Relaxed structures from a DFT study of these cases:
- an O vacancy with added S near the interface of amorphous HfO2 on amorphous InGaZnO4
- an O vacancy near the interface of amorphous HfO2 on amorphous InGaZnO4

They can include metastable forms and reference structures, such as a clean host or a free molecule. Learned potentials proposed many of the starting structures, and made any amorphous part.

A periodic cell (Ga20Hf40In20O159SZn20, charge +2), relaxed in r2SCAN:
260
Lattice="11 0 0 0 11 0 0 0 26.3517" pbc="T T T"
O 7.842 1.022 0.094
O 6.051 8.401 0.122
In 1.719 9.322 0.229
O 4.376 5.719 0.449
O 5.177 0.102 0.465
Ga 0.88 4.363 0.727
O 3.432 8.274 0.68
In 9.506 2.205 0.889
O 10.376 5.615 0.903
Zn 5.222 2.049 0.994
O 0.21 7.985 1.126
Zn 6.99 7.538 1.614
O 7.598 9.794 1.573
O 7.181 5.45 1.707
In 4.825 9.586 1.82
In 1.885 1.073 1.911
In 9.712 9.611 1.851
O 0.766 10.316 1.853
Zn 7.251 0.624 2.045
O 0.774 2.881 2.004
O 1.852 5.401 1.99
O 3.668 2.179 2.197
In 3.645 6.622 2.236
O 6.657 2.448 2.323
Ga 8.999 5.536 2.257
O 8.793 7.494 2.282
Ga 0.662 6.803 2.481
O 9.245 0.858 2.623
O 9.231 3.684 2.653
O 5.366 7.782 2.788
Zn 2.951 3.796 2.902
Zn 6.206 4.223 2.932
O 3.221 10.479 2.851
O 1.992 7.856 3.149
O 5.873 10.925 3.377
O 4.515 4.901 3.469
O 10.455 5.97 3.642
Ga 1.63 9.648 3.582
Zn 4.236 0.976 3.72
In 0.116 3.886 3.803
Zn 8.186 2.475 3.876
O 10.337 9.332 3.917
O 1.234 0.658 4.088
O 7.668 6.039 4.486
In 9.134 7.652 4.52
In 10.208 0.408 4.597
O 2.007 4.033 4.593
In 5.798 7.235 4.759
Ga 6.854 10.429 4.833
O 6.768 3.316 4.997
O 3.688 6.855 4.96
O 7.301 8.701 4.976
O 8.186 0.726 5.215
O 10.189 2.667 5.184
O 3.754 1.783 5.393
O 2.094 9.489 5.443
In 3.662 4.836 5.561
Ga 7.284 4.862 5.847
In 2.034 0.668 6.081
Zn 5.451 2.199 6.066
Ga 3.021 8.059 6.131
O 5.998 0.142 6.319
O 5.66 5.638 6.313
O 9.939 7.579 6.46
O 10.985 10.791 6.499
O 4.778 8.53 6.711
Zn 0.406 8.855 6.764
Ga 10.62 3.115 6.932
Ga 7.771 1.01 7.083
O 0.126 4.83 7.326
O 8.389 4.922 7.309
O 1.848 7.509 7.42
Ga 4.914 10.197 7.48
O 0.993 1.972 7.604
O 3.293 4.512 7.592
Ga 9.802 6.138 7.553
O 9.206 2.19 7.75
O 6.484 2.279 7.715
Zn 5.618 7.026 7.699
O 3.193 10.842 7.726
Zn 1.756 5.674 8.069
O 8.509 10.636 8.066
In 10.423 0.464 8.457
O 7.268 7.284 8.644
In 7.788 3.558 8.884
O 0.638 9.638 8.852
Zn 2.148 2.398 9.024
O 5.823 10.458 9.035
O 4.578 6.518 9.235
In 7.638 9.198 9.231
Ga 2.417 10.096 9.247
Ga 4.252 4.598 9.252
O 10.385 6.732 9.264
Zn 5.584 1.455 9.432
O 3.979 2.718 9.558
O 6.12 4.509 9.992
Ga 10.974 8.363 10.032
O 3.676 8.989 9.979
O 9.407 4.051 10.08
O 2.483 5.484 10.057
O 2.101 0.529 10.327
O 7.283 2.065 10.33
O 10.067 0.975 10.499
In 6.373 6.625 10.524
Ga 3.223 7.218 10.505
O 9.341 9.039 10.561
Ga 9.74 5.726 10.706
O 1.366 2.941 10.779
O 1.459 7.937 11.077
O 6.537 8.803 11.052
Ga 4.988 9.881 11.059
O 5.071 0.719 11.236
In 8.191 0.614 11.475
In 10.401 2.883 11.531
O 8.251 6.429 11.489
Zn 0.686 0.257 11.614
In 3.373 1.849 11.562
Ga 1.837 4.545 11.586
Zn 6.607 3.223 11.81
O 0.127 5.274 11.837
O 4.574 6.785 11.875
O 3.55 3.943 12.075
In 8.71 8.358 12.517
O 0.154 9.76 12.621
O 4.338 9.496 12.775
Ga 4.416 5.285 12.916
O 7.358 1.842 13.01
Ga 1.069 8.204 12.976
O 10.808 1.442 13.061
O 8.216 10.357 13.061
O 6.096 4.51 13.153
O 2.618 0.974 13.285
O 2.089 6.57 13.422
O 10.432 7.323 13.374
O 1.269 3.824 13.527
S 9.205 4.06 13.486
Zn 5.56 8.267 13.465
Zn 7.675 5.732 13.604
O 7.238 7.55 13.742
Zn 10.136 10.689 13.951
Hf 0.322 5.584 14.084
Zn 3.279 10.286 14.135
Hf 1.334 2.034 14.426
O 1.873 8.765 14.688
Hf 7.281 0.897 14.771
O 4.24 5.466 14.761
O 5.534 2.214 15.201
Hf 3.002 7.096 15.305
O 4.732 8.15 15.297
Hf 5.659 4.187 15.421
O 0.571 0.224 15.484
O 8.87 10.809 15.471
O 7.396 5.084 15.584
O 8.319 2.281 15.83
O 1.642 5.598 15.821
O 10.174 5.818 15.786
O 5.925 10.751 15.768
O 2.768 2.493 15.862
O 0.009 2.723 15.915
O 3.223 10.65 16.042
Hf 9.143 4.146 16.28
Hf 9.945 1.072 16.598
Hf 4.397 1.186 16.578
Hf 1.285 9.69 16.705
Hf 5.8 8.968 16.81
O 7.477 7.983 16.953
O 2.359 7.82 17.138
O 10.739 8.176 17.088
O 5.425 4.329 17.368
Hf 0.529 6.333 17.399
Hf 1.712 3.295 17.474
O 10.839 4.283 17.666
O 5.027 7.373 17.934
O 10.458 10.543 17.854
O 5.791 1.448 18.05
O 8.268 4.611 18
Hf 9.016 8.726 18.147
Hf 6.7 6.096 18.214
O 9.319 1.965 18.324
O 3.43 2.278 18.279
O 2.212 10.244 18.352
O 2.06 5.12 18.531
O 5.051 9.904 18.53
O 7.925 10.377 18.563
O 0.991 1.931 18.664
Hf 3.494 8.484 19.034
Hf 5.183 3.202 19.156
O 8.089 7.176 19.232
O 10.56 6.096 19.316
Hf 9.81 3.764 19.359
Hf 9.638 0.401 19.664
Hf 2.51 0.812 19.706
O 1.638 7.761 19.711
Hf 6.272 0.228 19.751
O 5.811 5.291 19.762
O 9.951 8.895 19.992
O 6.803 2.489 20.166
O 4.518 1.25 20.379
Hf 1.364 5.753 20.358
O 0.479 0.152 20.633
O 8.611 4.775 20.578
O 2.951 9.909 20.631
O 0.408 4.012 20.732
O 4.235 7.591 20.681
O 9.654 2.189 20.796
O 4.131 3.813 20.792
O 8.072 0.157 20.929
Hf 9.244 6.703 20.927
Hf 0.767 9.103 21.061
O 2.236 1.981 21.395
O 5.95 9.911 21.455
Hf 4.647 5.707 21.608
Hf 7.49 3.522 21.744
O 0.145 7.013 21.759
Hf 0.351 2.221 21.895
O 7.872 7.823 21.874
O 2.521 5.909 21.986
Hf 4.089 2.319 22.317
O 6.492 5.186 22.322
Hf 4.154 9.207 22.265
Hf 7.869 9.775 22.407
O 2.056 8.668 22.625
O 10.033 9.552 22.587
O 3.993 0.212 22.842
O 6.125 2.398 22.887
O 8.952 5.666 22.885
O 5.07 7.371 23.113
O 4.132 4.28 23.212
O 8.657 2.92 23.287
O 0.59 0.806 23.472
O 0.369 3.392 23.532
Hf 1.509 6.935 23.453
Hf 7.233 6.719 23.568
O 8.482 0.118 24.038
O 7.236 8.753 24.132
O 3.24 2.12 24.297
Hf 9.673 4.418 24.37
Hf 10.374 10.418 24.389
O 3.939 9.261 24.524
O 6.092 0.296 24.565
Hf 7.262 1.997 24.592
O 0.072 6.022 24.621
O 2.94 6.325 24.714
Hf 4.092 0.241 24.867
O 5.866 5.822 24.904
O 0.575 8.634 24.898
Hf 1.18 2.067 25.019
Hf 3.993 4.341 25.174
O 8.458 6.321 25.289
Hf 4.556 7.417 25.327
O 5.567 3.057 25.715
O 8.241 3.569 25.673
Hf 7.242 10.019 25.783
O 10.755 0.825 25.935
O 10.746 3.366 25.94
Hf 10.132 7.274 25.892
O 9.269 9.259 25.943
O 2.26 3.688 26.021
O 2.359 0.395 26.116
Zn 6.88 4.859 26.254

A periodic cell (Ga20Hf40In20O159SZn20, charge +3, net moment 1 μB), relaxed in r2SCAN:
260
Lattice="11 0 0 0 11 0 0 0 26.3517" pbc="T T T"
O 7.903 1.013 0.016
O 6.129 8.383 0.056
In 1.761 9.316 0.256
O 5.215 0.069 0.463
O 4.478 5.691 0.465
Ga 0.923 4.358 0.716
O 3.499 8.28 0.676
In 9.506 2.203 0.871
O 10.419 5.62 0.918
Zn 5.272 2 0.98
O 0.255 7.994 1.125
O 7.677 9.787 1.514
Zn 7.068 7.596 1.598
O 7.258 5.512 1.667
In 1.942 1.081 1.935
In 4.867 9.604 1.854
In 9.753 9.605 1.863
O 0.794 10.335 1.86
O 0.863 2.904 2.014
O 1.905 5.422 1.956
Zn 7.298 0.599 2.071
O 3.733 2.191 2.201
In 3.687 6.644 2.198
O 6.672 2.465 2.319
Ga 9.044 5.565 2.302
O 8.868 7.521 2.325
Ga 0.711 6.807 2.481
O 9.283 3.709 2.638
O 9.256 0.926 2.657
Zn 6.16 4.267 2.677
O 5.424 7.788 2.751
Zn 2.987 3.814 2.873
O 3.252 10.5 2.86
O 2.04 7.87 3.151
O 4.571 4.947 3.443
O 5.922 10.898 3.445
Ga 1.649 9.662 3.587
Zn 4.312 0.998 3.724
O 10.529 5.981 3.667
Zn 8.168 2.533 3.798
In 0.169 3.896 3.79
O 10.413 9.369 3.935
O 1.27 0.708 4.086
O 7.76 6.013 4.444
In 9.2 7.678 4.527
In 10.242 0.469 4.585
O 2.071 4.062 4.581
In 5.888 7.183 4.683
Ga 6.891 10.411 4.908
O 3.785 6.916 4.986
O 7.335 8.671 5.031
O 6.913 3.216 5.136
O 10.258 2.706 5.193
O 8.267 0.631 5.33
O 3.835 1.802 5.407
O 2.156 9.554 5.439
In 3.727 4.874 5.514
Ga 7.366 4.847 5.811
In 2.091 0.731 6.054
Zn 5.511 2.215 6.117
Ga 3.101 8.137 6.127
O 5.733 5.629 6.279
O 6.077 0.153 6.422
O 9.962 7.664 6.484
O 0.024 10.822 6.491
Zn 0.473 8.899 6.739
O 4.8 8.61 6.813
Ga 10.679 3.214 6.915
Ga 7.81 1.07 7.128
O 0.159 4.931 7.333
O 8.436 4.995 7.295
O 1.896 7.599 7.397
O 1.071 2.064 7.569
O 3.348 4.592 7.551
Ga 9.821 6.224 7.578
Zn 5.631 7.029 7.641
Ga 4.913 10.28 7.558
O 9.261 2.263 7.72
O 6.503 2.303 7.822
O 3.202 10.938 7.762
Zn 1.806 5.763 7.973
In 10.555 0.573 8.378
O 8.481 10.892 8.444
O 7.274 7.294 8.613
In 7.862 3.607 8.841
O 0.679 9.737 8.887
Zn 2.198 2.413 9.052
In 7.551 9.196 9.14
O 5.796 10.544 9.147
Ga 4.293 4.693 9.176
O 4.61 6.595 9.242
O 10.334 6.912 9.294
Ga 2.45 10.196 9.297
Zn 5.625 1.577 9.554
O 4.001 2.88 9.648
O 9.505 4.182 9.935
O 6.183 4.595 9.93
O 2.459 5.658 9.969
Ga 10.947 8.522 10.065
O 3.693 9.095 10.074
O 2.201 0.664 10.346
O 10.318 1.103 10.393
O 7.389 2.144 10.459
In 6.355 6.698 10.542
Ga 3.23 7.331 10.513
O 9.268 9.268 10.569
O 1.335 3.067 10.731
Ga 9.694 5.826 10.681
In 8.459 0.431 10.955
O 1.428 8.043 11.094
O 6.556 8.855 11.069
Ga 5.037 10.023 11.124
O 5.069 0.883 11.354
Ga 1.738 4.737 11.384
O 8.228 6.54 11.441
In 10.378 2.995 11.469
Zn 6.67 3.55 11.604
Zn 0.818 0.418 11.709
In 3.37 2.023 11.658
O 0.03 5.29 11.863
O 4.559 6.837 11.897
O 3.228 4.073 12.242
In 8.563 8.416 12.421
O 8.589 3.747 12.495
O 0.09 9.884 12.563
O 7.923 10.796 12.831
Ga 4.325 5.332 12.915
O 4.405 9.668 12.854
O 10.548 1.53 13.03
Ga 1.005 8.316 12.963
O 5.86 4.308 13.133
O 2.329 1.05 13.225
O 10.346 7.47 13.335
O 2.043 6.644 13.37
Zn 5.499 8.371 13.628
O 0.797 3.822 13.755
Zn 9.939 10.753 13.817
S 8.262 3.038 13.872
O 7.267 7.861 13.87
Hf 0.249 5.703 14.04
Zn 3.207 10.447 14.097
Hf 1.037 2.031 14.522
Hf 7.024 0.694 14.59
O 1.894 8.855 14.631
O 5.335 2.032 14.847
O 4.13 5.455 14.779
Zn 8.022 6.715 15.133
O 9.577 5.535 15.193
Hf 2.99 7.158 15.235
Hf 5.505 4.046 15.273
O 8.611 10.62 15.293
O 4.744 8.141 15.42
O 0.29 0.136 15.509
O 10.5 2.497 15.837
O 1.348 5.956 15.788
O 5.798 10.687 15.766
O 7.902 2.046 15.921
O 2.425 2.527 15.932
O 7.014 5.101 16.023
O 3.045 10.821 16.008
Hf 9.067 3.934 16.277
Hf 9.566 0.863 16.562
Hf 4.37 1.287 16.55
Hf 1.329 9.732 16.622
O 7.656 7.736 16.794
O 4.823 3.502 17.043
Hf 5.966 8.98 16.98
O 2.477 7.854 17.138
O 10.748 8.088 17.103
O 10.956 4.34 17.441
Hf 1.762 3.251 17.693
Hf 0.815 6.479 17.694
O 10.138 10.471 17.933
O 5.754 1.266 18.019
O 8.439 4.55 18.027
O 5.225 7.331 17.984
Hf 6.869 5.975 18.101
Hf 9.031 8.607 18.2
O 7.434 9.908 18.237
O 9.251 1.976 18.277
O 3.281 1.983 18.362
O 1.965 10.257 18.368
O 4.855 9.842 18.518
O 2.204 5.046 18.627
O 0.764 2.049 18.915
Hf 3.574 8.321 19.034
Hf 5.143 2.983 19.136
O 8.12 7.045 19.221
Hf 9.974 3.768 19.3
O 5.878 4.883 19.359
O 10.648 5.914 19.357
O 1.627 7.576 19.564
Hf 6.273 0.094 19.692
Hf 9.857 0.564 19.669
Hf 2.532 0.648 19.8
O 10.03 8.599 19.984
O 6.813 2.261 20.135
O 4.531 1.132 20.397
Hf 1.477 5.666 20.522
O 8.71 4.669 20.561
O 4.234 7.346 20.636
O 3 9.736 20.579
O 8.224 10.89 20.594
O 0.544 0.055 20.686
O 4.168 3.74 20.811
O 0.492 3.99 20.822
O 9.665 2.22 20.853
Hf 9.312 6.598 20.943
Hf 0.76 8.985 21.074
O 2.275 1.911 21.428
O 6.014 9.85 21.421
Hf 7.551 3.389 21.641
Hf 4.661 5.574 21.709
O 0.245 6.921 21.777
O 7.924 7.767 21.806
Hf 0.411 2.219 21.951
O 2.575 5.826 22.144
O 6.575 5.136 22.164
Hf 4.14 2.234 22.343
Hf 4.195 9.141 22.289
Hf 7.949 9.705 22.325
O 10.146 9.467 22.526
O 2.115 8.603 22.592
O 4.041 0.118 22.83
O 6.17 2.335 22.831
O 9.027 5.675 22.883
O 5.116 7.328 23.087
O 8.667 2.923 23.278
O 4.208 4.206 23.263
O 0.637 0.781 23.475
Hf 7.285 6.684 23.516
O 0.423 3.371 23.564
Hf 1.562 6.929 23.565
O 8.552 0.063 23.91
O 7.321 8.716 24.052
O 3.265 2.018 24.276
Hf 9.71 4.389 24.365
Hf 10.411 10.387 24.364
O 6.142 0.26 24.547
O 3.979 9.2 24.502
Hf 7.266 2.001 24.597
O 0.118 5.98 24.655
O 5.927 5.778 24.843
O 3 6.301 24.773
Hf 4.145 0.183 24.877
O 0.652 8.587 24.893
Hf 1.234 2.013 25.049
Hf 4.072 4.326 25.237
O 8.501 6.306 25.273
Hf 4.644 7.389 25.34
O 5.594 2.972 25.673
O 8.284 3.565 25.672
Hf 7.313 9.997 25.751
O 10.793 0.772 25.914
Hf 10.175 7.254 25.901
O 9.328 9.229 25.88
O 10.789 3.334 25.953
O 2.319 3.651 26.023
O 2.412 0.366 26.131
Zn 7.048 4.978 26.2

A periodic cell (Ga20Hf40In20O159SZn20, charge +2), relaxed in r2SCAN:
260
Lattice="11 0 0 0 11 0 0 0 26.3517" pbc="T T T"
O 7.895 1.006 0.02
O 6.121 8.375 0.061
In 1.761 9.31 0.252
O 5.21 0.069 0.46
O 4.473 5.689 0.459
Ga 0.922 4.36 0.718
O 3.494 8.271 0.678
In 9.496 2.202 0.871
O 10.415 5.615 0.924
Zn 5.274 2.002 0.986
O 0.255 7.989 1.125
O 7.665 9.78 1.519
Zn 7.064 7.585 1.601
O 7.25 5.495 1.686
In 4.863 9.597 1.845
In 1.936 1.077 1.929
In 9.747 9.612 1.858
O 0.793 10.329 1.856
O 0.874 2.91 2.022
O 1.904 5.425 1.954
Zn 7.298 0.596 2.067
O 3.729 2.183 2.198
In 3.69 6.635 2.201
O 6.685 2.456 2.318
Ga 9.04 5.559 2.305
O 8.869 7.517 2.316
Ga 0.708 6.805 2.482
O 9.27 0.9 2.639
O 9.28 3.699 2.651
Zn 6.18 4.249 2.744
O 5.423 7.787 2.755
Zn 2.976 3.803 2.872
O 3.246 10.492 2.853
O 2.033 7.869 3.154
O 4.558 4.933 3.437
O 5.907 10.896 3.43
Ga 1.643 9.661 3.585
Zn 4.295 0.987 3.723
O 10.525 5.979 3.667
Zn 8.171 2.514 3.822
In 0.164 3.894 3.796
O 10.41 9.369 3.933
O 1.264 0.71 4.085
O 7.754 6.036 4.446
In 9.204 7.679 4.526
In 10.239 0.464 4.587
O 2.065 4.07 4.58
In 5.886 7.223 4.7
Ga 6.887 10.43 4.89
O 3.78 6.925 4.964
O 7.349 8.699 5.02
O 6.861 3.268 5.085
O 10.25 2.704 5.196
O 8.243 0.687 5.288
O 3.819 1.798 5.398
O 2.149 9.561 5.435
In 3.73 4.886 5.499
Ga 7.355 4.869 5.811
In 2.077 0.736 6.061
Zn 5.492 2.233 6.104
Ga 3.092 8.14 6.112
O 5.729 5.661 6.273
O 6.064 0.164 6.397
O 9.959 7.659 6.486
O 0.011 10.822 6.495
O 4.801 8.615 6.78
Zn 0.464 8.901 6.756
Ga 10.665 3.21 6.924
Ga 7.789 1.07 7.117
O 0.147 4.929 7.331
O 8.432 4.993 7.287
O 1.89 7.592 7.377
O 3.357 4.587 7.527
Ga 4.909 10.282 7.542
O 1.054 2.06 7.574
Ga 9.812 6.226 7.591
O 9.24 2.262 7.713
Zn 5.628 7.045 7.651
O 6.485 2.314 7.794
O 3.195 10.935 7.756
Zn 1.806 5.751 7.949
In 10.524 0.57 8.392
O 8.479 10.852 8.363
O 7.261 7.3 8.628
In 7.848 3.605 8.84
O 0.672 9.736 8.894
Zn 2.148 2.406 9.091
O 5.793 10.547 9.123
Ga 4.288 4.691 9.162
O 4.584 6.6 9.221
In 7.545 9.204 9.157
O 10.317 6.916 9.304
Ga 2.442 10.212 9.3
Zn 5.592 1.578 9.549
O 3.966 2.889 9.661
O 6.169 4.606 9.89
O 2.432 5.646 9.928
O 9.469 4.185 9.956
Ga 10.94 8.524 10.084
O 3.676 9.097 10.061
O 2.188 0.676 10.355
O 10.267 1.115 10.396
O 7.343 2.131 10.425
Ga 3.207 7.324 10.493
In 6.32 6.7 10.56
O 9.261 9.281 10.573
O 1.226 3.058 10.716
Ga 9.659 5.827 10.692
In 8.425 0.459 10.997
O 1.424 8.018 11.098
O 6.534 8.861 11.069
Ga 5.011 10.007 11.133
O 5.036 0.86 11.334
Ga 1.671 4.723 11.315
O 8.207 6.572 11.445
In 10.296 3.01 11.575
Zn 6.707 3.596 11.599
Zn 0.793 0.431 11.696
In 3.374 2.037 11.689
O 0.01 5.322 11.874
O 4.505 6.822 11.855
O 3.112 4.073 12.252
In 8.58 8.431 12.434
O 8.495 3.717 12.502
O 0.111 9.864 12.555
Ga 4.203 5.352 12.918
O 4.387 9.636 12.858
O 7.921 10.782 12.852
O 10.616 1.469 13.024
O 5.74 4.334 13.035
Ga 1.034 8.307 12.978
O 2.369 1.063 13.259
O 2.077 6.626 13.394
O 10.364 7.479 13.36
Zn 5.533 8.428 13.683
O 0.701 3.803 13.775
Zn 9.973 10.738 13.836
O 7.287 7.881 13.884
S 8.164 3.037 13.986
Hf 0.253 5.704 14.053
Zn 3.229 10.461 14.107
Hf 1.031 2.017 14.532
Hf 7.069 0.737 14.611
O 1.926 8.836 14.645
O 5.317 1.99 14.789
O 4.198 5.448 14.794
Hf 5.67 4.008 15.147
O 9.595 5.556 15.22
Zn 8.037 6.734 15.151
Hf 3.034 7.122 15.259
O 8.648 10.631 15.302
O 0.308 0.125 15.526
O 4.754 8.163 15.451
O 1.367 5.936 15.801
O 5.827 10.702 15.788
O 2.431 2.531 15.931
O 10.54 2.484 15.916
O 3.067 10.832 16.017
O 7.877 2.03 16.052
O 7.025 5.183 16.05
Hf 9.071 3.931 16.266
Hf 4.401 1.328 16.527
Hf 9.57 0.866 16.6
Hf 1.376 9.732 16.605
O 7.662 7.777 16.803
O 4.935 3.465 16.965
Hf 5.977 9.013 17.002
O 10.756 8.09 17.111
O 2.492 7.836 17.152
O 10.944 4.358 17.465
Hf 1.734 3.244 17.674
Hf 0.816 6.478 17.694
O 5.748 1.254 18.038
O 8.423 4.524 18.031
O 5.23 7.35 17.999
O 10.135 10.471 17.967
Hf 6.864 5.984 18.083
Hf 9.04 8.614 18.205
O 9.259 1.962 18.334
O 7.445 9.924 18.272
O 3.296 2.035 18.362
O 1.989 10.247 18.371
O 2.199 5.037 18.63
O 4.863 9.847 18.557
O 0.787 2.021 18.919
Hf 3.579 8.329 19.037
Hf 5.154 3.002 19.095
O 8.136 7.041 19.213
Hf 9.952 3.766 19.304
O 5.853 4.914 19.353
O 10.648 5.921 19.37
O 1.631 7.577 19.577
Hf 6.265 0.105 19.706
Hf 9.848 0.547 19.703
Hf 2.53 0.668 19.782
O 10.03 8.608 20.003
O 6.805 2.28 20.138
O 4.523 1.135 20.402
Hf 1.471 5.656 20.515
O 8.704 4.674 20.571
O 2.984 9.741 20.593
O 8.208 10.905 20.634
O 0.551 0.056 20.701
O 4.241 7.366 20.653
O 4.177 3.739 20.8
O 0.485 3.984 20.824
O 9.662 2.218 20.88
Hf 9.311 6.607 20.942
Hf 0.779 8.985 21.071
O 2.276 1.916 21.429
O 6.008 9.849 21.445
Hf 7.55 3.388 21.647
Hf 4.664 5.569 21.683
O 0.244 6.92 21.785
O 7.915 7.765 21.812
Hf 0.413 2.221 21.954
O 2.579 5.828 22.133
O 6.572 5.135 22.165
Hf 4.141 2.235 22.33
Hf 4.193 9.137 22.289
Hf 7.942 9.703 22.337
O 10.139 9.471 22.539
O 2.11 8.601 22.608
O 4.032 0.12 22.834
O 6.17 2.33 22.836
O 9.024 5.675 22.893
O 5.117 7.328 23.099
O 8.659 2.927 23.294
O 4.209 4.207 23.252
O 0.637 0.781 23.483
Hf 7.28 6.678 23.52
O 0.417 3.372 23.571
Hf 1.556 6.921 23.557
O 8.547 0.064 23.925
O 7.326 8.707 24.068
O 3.266 2.028 24.279
Hf 9.702 4.392 24.376
Hf 10.409 10.386 24.367
O 6.139 0.253 24.547
O 3.975 9.201 24.511
Hf 7.263 1.995 24.6
O 0.115 5.979 24.664
O 5.926 5.766 24.846
O 2.996 6.293 24.767
Hf 4.141 0.186 24.873
O 0.644 8.585 24.896
Hf 1.23 2.016 25.052
Hf 4.068 4.319 25.224
O 8.497 6.295 25.285
Hf 4.639 7.381 25.336
O 5.594 2.97 25.677
O 8.28 3.558 25.689
Hf 7.306 9.992 25.756
O 10.789 0.777 25.921
Hf 10.168 7.253 25.908
O 9.325 9.231 25.892
O 10.787 3.335 25.961
O 2.315 3.652 26.024
O 2.406 0.365 26.129
Zn 7.027 4.962 26.218
